First-principles data

Formula  Symmetry  System  Method  Remark  Substitution energy E_sub [eV]
ordered In2.5Ga0.5N2As  P1, triclinic  Sn atom occupying an As lattice site (Sn_As) (next to 1 Ga and 3 In), 1 in 4  hybrid DFT (HSE06)  -  1.85
ordered Mg0.4Cd0.6S0.6Te0.4  Cm, monoclinic  As atom occupying a S lattice site (As_S) (site 2 of 3), 1 in 9  hybrid DFT (HSE06)  doubtful: it includes the strain energy of another functional's geometry  2.26
ordered In0.875Ga0.125As  P2, monoclinic  Si atom occupying an As lattice site (Si_As) (site 4 of 4), 1 in 16  MS0  doubtful: it includes the strain energy of another functional's geometry  1.64
α-Mg2C3  -  Y atom occupying a Mg lattice site (Y_Mg), 1 in 16  LAK  doubtful: it includes the strain energy of another functional's geometry  0.36
pyrite-type PdSe2  -  In atom occupying a Pd lattice site (In_Pd), 1 in 8  DFT (r2SCAN)  doubtful  0.04
Sn3O4  P21/c, monoclinic  Pb atom occupying a Sn lattice site (Pb_Sn) (3-fold site), 1 in 12  BEEF-vdW  doubtful: it includes the strain energy of another functional's geometry  0.34
NbSrNO2  P4mm, tetragonal  C atom occupying a N lattice site (C_N), 1 in 8  hybrid DFT (HSE06)  doubtful: it includes the strain energy of another functional's geometry  4.29
ordered BaZr0.5Ti0.5O3  P4mm, tetragonal  Bi atom occupying a Zr lattice site (Bi_Zr), 1 in 4  hybrid DFT (HSE06)  doubtful: it includes the strain energy of another functional's geometry  9.22
ZrRb2Cl4Br2  C2/m, monoclinic  Y atom occupying a Zr lattice site (Y_Zr), 1 in 4  AM05  doubtful: it includes the strain energy of another functional's geometry  0.97
Cu2Ag  Cm, monoclinic  Fe atom occupying a Cu lattice site (Fe_Cu) (site 3 of 6), 1 in 24  DFT-PBEsol  -  0.93
ordered Ge2.5Si4.5C  Cm, monoclinic  Pb atom occupying a Si lattice site (Pb_Si) (site 6 of 9), 1 in 27  DFT (LDA)  doubtful: it includes the strain energy of another functional's geometry  1.65
Al2InP2As  P63mc, hexagonal  Ge atom occupying an As lattice site (Ge_As), 1 in 8  hybrid DFT (HSE06)  doubtful: it includes the strain energy of another functional's geometry  1.56
C15 Rh2Lu  Fd-3m, cubic  Ni atom occupying a Rh lattice site (Ni_Rh), 1 in 16  DFT-PBEsol  -  0.23
HfZr4CN4  I4mm  Pb substituting for Zr (site 3 of 4), 1 in 20  r2SCAN+SOC  -  7.24
D019 Co3Mo  -  W atom occupying a Co lattice site (W_Co), 1 in 18  DFT (r2SCAN)  -  0.89
ordered Ge0.5625Si0.4375  P3m1, trigonal  As atom occupying a Ge lattice site (As_Ge) (site 6 of 9), 1 in 27  DFT-PBEsol  -  0.46
rock salt CdS  Fm-3m, cubic  Sc atom occupying a Cd lattice site (Sc_Cd), 1 in 16  DFT (r2SCAN)  doubtful  -2.98
CoRuMoTi3  P4mm, tetragonal  Fe atom occupying a Mo lattice site (Fe_Mo), 1 in 4  hybrid DFT (HSE06)  -  0.08
Fe3O4  Amm2, orthorhombic  Sc atom occupying a Fe lattice site (Sc_Fe) (site 1 of 2), 1 in 18  vdW-DF2  doubtful: it includes the strain energy of another functional's geometry  -6.04
Al4Ga3CuBa2  C222, orthorhombic  Si atom occupying a Ga lattice site (Si_Ga) (5-fold site), 1 in 9  DFT (r2SCAN)  -  0.26
TiHf4NbC6  P3m1  P substituting for C (site 1 of 6), 1 in 24  r2SCAN-L  doubtful: it includes the strain energy of another functional's geometry  1.04
TaAlPb2O6  R-3, rhombohedral  Si atom occupying an Al lattice site (Si_Al), 1 in 4  vdW-DF-cx  doubtful: it includes the strain energy of another functional's geometry  3.03
Mo3Al8  C2/m  Cd substituting for Al (site 2 of 4), 1 in 24  DFT-PBEsol  -  1.36
NbInSr2O6  P21/c, monoclinic  Zr atom occupying a Nb lattice site (Zr_Nb), 1 in 4  hybrid DFT (HSE06)  doubtful: it includes the strain energy of another functional's geometry  1.73
FeCo2Ga  Fm-3m  Si substituting for Co, 1 in 16  DFT-PBEsol  -  1.02
PtCoBa2O6  Fm-3m, cubic  Fe atom occupying a Co lattice site (Fe_Co), 1 in 4  DFT-PBEsol  not the ground state  -1.45
Ni3RuTi4  P4/mmm, tetragonal  Co atom occupying a Ru lattice site (Co_Ru), 1 in 4  SOGGA  doubtful: it includes the strain energy of another functional's geometry  0.50
PbCO2Cl  C2/m  Te substituting for Cl, 1 in 8  hybrid DFT (HSE06)  -  2.85
TbNi2Si2  I4/mmm  Ga substituting for Si, 1 in 10  DFT (r2SCAN)  -  0.72
Zn7Cu2La3  C2/m, monoclinic  Ni atom occupying a Cu lattice site (Ni_Cu), 1 in 6  hybrid DFT (HSE06)  -  -0.03
YB6  Pm-3m  Sc substituting for Y, 1 in 4  hybrid DFT (HSE06)  doubtful: it includes the strain energy of another functional's geometry  1.24
NaCl-type SnTe  -  Ta atom occupying a Sn lattice site (Ta_Sn), 1 in 16  MACE-MPA-0 (machine-learned potential)  -  1.60